According to r²SCAN+U and HSE06, ZnMnO2 (space group No. 122) has a maximum polar-mode LO frequency ωLO of 575 cm-1. According to DFT-r2SCAN, Ag3RhF6 (space group No. 12) has a maximum polar-mode LO frequency ωLO of 554 cm-1. According to r²SCAN and r²SCAN+rVV10, germanium disulfide (space group No. 137) has a maximum polar-mode LO frequency ωLO of 464 cm-1. According to DFT-r2SCAN, Sr2Ag2TeSeF2 (space group No. 99) has a maximum polar-mode LO frequency ωLO of 352 cm-1. At the DFT-r2SCAN level, SrGeOS (space group No. 57) shows a maximum polar-mode LO frequency ωLO of 647 cm-1. According to DFT-r2SCAN, calcium stannate (space group No. 62) has a maximum polar-mode LO frequency ωLO of 726 cm-1. According to DFT-r2SCAN, TiNb(PO4)3 (space group R3c) has a maximum polar-mode LO frequency ωLO of 1266 cm-1. According to r²SCAN and r²SCAN+rVV10, cesium dichloroiodide (space group No. 166) has a maximum polar-mode LO frequency ωLO of 294 cm-1. According to DFT-r2SCAN, lanthanum rhodate (space group No. 62) has a maximum polar-mode LO frequency ωLO of 609 cm-1. At the r²SCAN+U and HSE06 level, maricite sodium nickel phosphate (space group No. 62) shows a maximum polar-mode LO frequency ωLO of 1165 cm-1. At the DFT-r2SCAN level, La2ZnTi3O10 (space group No. 119) shows a maximum polar-mode LO frequency ωLO of 842 cm-1. According to DFT-r2SCAN, magnesium pyrovanadate (space group No. 15) has a maximum polar-mode LO frequency ωLO of 1024 cm-1. According to r²SCAN and HSE06, RbGdO2 (space group No. 166) has a maximum polar-mode LO frequency ωLO of 501 cm-1. At the r²SCAN and HSE06 level, Zn2AlCr3S8 (space group No. 166) shows a maximum polar-mode LO frequency ωLO of 420 cm-1. According to DFT-r2SCAN, CaBeB2O5 (space group No. 14) has a maximum polar-mode LO frequency ωLO of 1476 cm-1. According to r²SCAN+U and HSE06, Y3CrO6 (space group R-3) has a maximum polar-mode LO frequency ωLO of 667 cm-1. At the DFT-r2SCAN level, cubic cadmium peroxide shows a maximum polar-mode LO frequency ωLO of 402 cm-1. At the DFT-r2SCAN level, Cd5(BO3)3F (space group No. 8) shows a maximum polar-mode LO frequency ωLO of 1350 cm-1. At the DFT-r2SCAN level, ordered AgAlTe0.5S1.5 (space group No. 5) shows a maximum polar-mode LO frequency ωLO of 475 cm-1. At the r²SCAN+U and HSE06 level, Fe2InSnO6 (space group P1) shows a maximum polar-mode LO frequency ωLO of 670 cm-1. According to r²SCAN and r²SCAN+rVV10, Cs2Hg3Sn2S8 (space group P-1) has a maximum polar-mode LO frequency ωLO of 371 cm-1. At the DFT-r2SCAN level, BaCa2(CO3)2F2 (space group No. 63) shows a maximum polar-mode LO frequency ωLO of 1567 cm-1. According to DFT-r2SCAN, Cs2ZrF6 (space group P-3m1) has a maximum polar-mode LO frequency ωLO of 567 cm-1. According to DFT-r2SCAN, ABW-type LiZnPO4·H2O has a maximum polar-mode LO frequency ωLO of 3662 cm-1. According to r²SCAN and HSE06, chromium carbodiimide (space group No. 167) has a maximum polar-mode LO frequency ωLO of 2226 cm-1. According to DFT-r2SCAN, Ba3Sn2 (space group P43212) has a maximum polar-mode LO frequency ωLO of 142 cm-1. At the DFT-r2SCAN level, Ba5Nb4O15 (space group No. 164) shows a maximum polar-mode LO frequency ωLO of 855 cm-1. According to r²SCAN+U and HSE06, Ba3CoNb2O9 (space group P-3m1) has a maximum polar-mode LO frequency ωLO of 787 cm-1. According to r²SCAN and HSE06, cobalt mercury thiocyanate (space group No. 82) has a maximum polar-mode LO frequency ωLO of 2193 cm-1. At the DFT-r2SCAN level, alpha-zinc orthophosphate shows a maximum polar-mode LO frequency ωLO of 1185 cm-1. At the DFT-r2SCAN level, LAMOX (space group No. 1) shows a maximum polar-mode LO frequency ωLO of 964 cm-1. At the r²SCAN and r²SCAN+rVV10 level, AgScP2Se6 (space group No. 163) shows a maximum polar-mode LO frequency ωLO of 453 cm-1.